DFT results

* TaHf2Cr4Mo in Pmmm, on the lattice of TaNb2Cr4Mo: hybrid DFT (HSE06) density of states within about 0.2 eV of the Fermi level 0.796 states/eV per atom
* A15 V3Sn, uniaxially strained by -3.6% along [111], zero transverse strain: r²SCAN+SOC density of states within about 0.2 eV of the Fermi level 1.337 states/eV per atom, energy relative to the unstrained cell 12.61 meV/atom, uniaxial stress, positive in tension -7.851 GPa
* tetragonal Nb3MoRu2 in P4/mmm, no. 123: r²SCAN+rVV10 (remark: doubtful) density of states within about 0.2 eV of the Fermi level 0.700 states/eV per atom
* monoclinic YAg5 in C2/m, no. 12, cell parameters taken from ScAg5: HISS+SOC density of states within about 0.2 eV of the Fermi level 0.353 states/eV per atom
* orthorhombic NiAgCuAl in Pmmm, no. 47, under biaxial strain of +3% in the (001) plane, other dimensions fixed: DFT (PBEsol) density of states within about 0.2 eV of the Fermi level 0.453 states/eV per atom, mean Fermi velocity 5.657 10⁵ m/s, energy relative to the unstrained cell 22.91 meV/atom, mean in-plane stress, positive in tension 8.825 GPa
* tetragonal Co2CuAl in P4/mmm, no. 123: LDA+SOC density of states within about 0.2 eV of the Fermi level 1.220 states/eV per atom, largest spin moment on one atom 0.861 μB, largest orbital moment on one atom, in size 0.056 μB
* tetragonal IrRh6Cd in P4/mmm, no. 123: hybrid DFT (HSE06) (remark: doubtful: the average over energy may be far from the value at the Fermi level itself, and can even change the other way) density of states within about 0.2 eV of the Fermi level 0.616 states/eV per atom
* rhombohedral Ni3InSnS2 in R-3m, no. 166, biaxial ε∥ = -0.75%, (0001) plane: hybrid DFT (HSE06) density of states within about 0.2 eV of the Fermi level 0.296 states/eV per atom, energy relative to the unstrained cell 0.893 meV/atom, mean in-plane stress, positive in tension -1.176 GPa